Compound & Symmetry & Case & Functional & Remark & Result \\
\hline
Ru(0001)-(2×2)-O (0.25 ML, hcp sites) after adsorption of 11.9 Cl/nm² & - & cell area 1.01 nm² & rev-vdW-DF2//r2SCAN+rVV10 & a rebuilt layer, which a real surface needn't reach; r2SCAN+rVV10 missed its lab check on level shifts & Φ 6.49 eV; change in surface work function compared with the surface before modification 1.05 eV \\
palladium (111) surface, bare before adsorption, with 11.4 × 10¹⁴ H atoms/cm² adsorbed & - & cell area 0.79 nm² & rev-vdW-DF2//r2SCAN+rVV10 & r2SCAN+rVV10 missed its lab check on level shifts; r2SCAN+rVV10's magnetism here may be an artefact & Φ 5.59 eV; change in surface work function compared with the surface before modification 0.09 eV \\
Mo & Im$\bar{3}$m & free-standing (100) nanofilm (thickness 1.73 nm), 11-layer slab & RPBE on rescaled r2SCAN geometries & this method missed its lab check on elements' work functions & work function Φ 3.66 eV \\
Cl/c-TaN(100) (cubic phase) with 15.6 Cl atoms nm⁻² adsorbed on the originally clean surface & - & cell area 0.77 nm² & r2SCAN+rVV10 & a rebuilt layer, which a real surface needn't reach; r2SCAN+rVV10's magnetism here may be an artefact; the slab may be too thin; the starting surface has a lower form & Φ 5.92 eV; change in surface work function compared with the surface before modification 2.79 eV \\
atomic C overlayer on the Si-Ti co-terminated (0001) face of Ti$_{5}$Si$_{3}$ & - & A = 1.44 nm² & rev-vdW-DF2 & the surface itself rearranges; lies above a mixture of thinner and denser layers in rev-vdW-DF2; the program warned about an electronic state & φ (coverage 12.5 nm⁻²) 5.09 eV; mean Bader partial charge summed over each adsorbate, at 12.5 adsorbates per square nanometer -2.05 e \\
Cu & Fm$\bar{3}$m & freestanding [100]-oriented nanowire, 0.75 nm in diameter,, 14 atoms per unit cell & PBEsol on rescaled r2SCAN geometries & this method missed its lab check on elements' work functions & work function Φ 4.20 eV \\
clean NiAl(110) surface after uptake of 17.3 S atoms/nm² & - & cell area 0.92 nm² & rev-vdW-DF2//r2SCAN+rVV10 & a rebuilt layer, which a real surface needn't reach; r2SCAN+rVV10 missed its lab check on level shifts; r2SCAN+rVV10's magnetism here may be an artefact & Φ 5.60 eV; change in surface work function compared with the surface before modification 0.72 eV \\
pseudomorphic Ir on Cu(111) & - & 3 monolayers & r2SCAN+rVV10 & - & WF 5.66 eV; shortest adlayer–Cu(substrate) interatomic distance, first adlayer 2.65 Å; Bader charge per atom in the first layer -0.13 e; abs(μ$_{spin}$) per atom (Hirshfeld, top layer) 0.00 Bohr magnetons; top-layer ε$_{d}$ relative to E$_{F}$ -2.84 eV \\
MoP & P$\bar{6}$m2 & freestanding [0001]-oriented nanowire, 0.59 nm in diameter,, Mo$_{3}$P$_{3}$ per period, 6 atoms in total & DFT (r2SCAN) & this method missed its lab check on elements' work functions & work function Φ 4.15 eV \\
Ir(111), with a quarter layer of O in fcc hollows (2×2) & - & cell area 1.02 nm² & r2SCAN+rVV10 & - & Φ 5.76 eV \\
platinum (111) surface, bare before adsorption, with 3.7 × 10¹⁴ Br atoms/cm² adsorbed & - & cell area 0.80 nm² & r2SCAN+rVV10 & r2SCAN+rVV10's magnetism here may be an artefact; this method missed its lab check on level shifts & Φ 5.06 eV; change in surface work function compared with the surface before modification -0.73 eV \\
CH$_{3}$/CoSi$_{2}$(110), Co/Si-terminated surface & - & A = 1.21 nm² & rev-vdW-DF2 & - & φ (coverage 6.6 nm⁻²) 3.69 eV; mean Bader partial charge summed over each adsorbate, at 6.6 adsorbates per square nanometer -0.64 e; φ (coverage 8.2 nm⁻²) 3.49 eV; mean Bader partial charge summed over each adsorbate, at 8.2 adsorbates per square nanometer -0.64 e; φ (coverage 9.9 nm⁻²) 3.66 eV; mean Bader partial charge summed over each adsorbate, at 9.9 adsorbates per square nanometer -0.64 e \\
pseudomorphic Rh on Zr(0001) & - & 3 monolayers & r2SCAN+rVV10 & the slab's magnetism may be an artefact & WF 4.44 eV; shortest adlayer–Zr(substrate) interatomic distance, first adlayer 2.60 Å; abs(μ$_{spin}$) per atom (Hirshfeld, top layer) 1.49 Bohr magnetons; top-layer ε$_{d}$ relative to E$_{F}$ -1.67 eV \\
atomic I overlayer on the Al-Sc co-terminated (111) face of Al$_{3}$Sc & - & A = 1.16 nm² & rev-vdW-DF2 & - & φ (coverage 0.9 nm⁻²) 4.48 eV; mean Bader partial charge summed over each adsorbate, at 0.9 adsorbates per square nanometer -0.63 e; φ (coverage 1.7 nm⁻²) 4.50 eV; mean Bader partial charge summed over each adsorbate, at 1.7 adsorbates per square nanometer -0.64 e; φ (coverage 2.6 nm⁻²) 4.56 eV; mean Bader partial charge summed over each adsorbate, at 2.6 adsorbates per square nanometer -0.63 e \\
an adlayer of atomic Ru on Ru/Si-terminated CsCl-type RuSi(110) & - & 0.97 nm² cell & rev-vdW-DF2 & the surface itself rearranges; lies above a mixture of thinner and denser layers in rev-vdW-DF2 & φ (coverage 12.3 nm⁻²) 5.20 eV; mean Bader partial charge summed over each adsorbate, at 12.3 adsorbates per square nanometer -0.17 e \\
atomic F overlayer on the N-Ti co-terminated (100) face of TiN & - & A = 1.07 nm² & rev-vdW-DF2 & the surface itself rearranges & φ (coverage 14.9 nm⁻²) 7.48 eV; mean Bader partial charge summed over each adsorbate, at 14.9 adsorbates per square nanometer -0.58 e \\